Simulation summary

surface reaction CHCCCC_ads → CHCCC_ads + C_ads at the Al/Ru-terminated (110) surface of RuAl by rev-vdW-DF2 (remark: not checked against measurements) => reaction energy at infinite separation of the adsorbed species -0.39 eV
C_Si near the SiO2/4H-SiC polar-face interfaces (model 3), 4H-SiC(0001) Si face against SiO2, interface 1, 3.2 Å into the 4H-SiC, 4 C nearest neighbours by TASK (remark: one site in one model; the same calculation in HSE06 missed its lab check) => effective Hubbard correlation energy U of the defect at charge 0 2.58 eV